{"formula": "RuO₄", "sg": "C2/c, monoclinic", "case": "under uniaxial strain of +1.6% in the [001] direction", "xc": "PET-OMAD-S+D3(BJ) (machine-learned potential)", "average volume per atom [A^3/atom]": 15.0}
{"formula": "CePd2Ga2", "sg": "P4/nmm", "case": "-1.5% biaxial strain in the (110) plane", "xc": "PET-OMat-S (machine-learned potential)", "average volume per atom [A^3/atom]": 19.4}